Calculated properties

When In4 La1 Mg6 [P6̄m2, hexagonal] is calculated with r²SCAN, the permittivity at 633 nm (ε1) is -9.9 and the permittivity at 633 nm (ε2) is 25.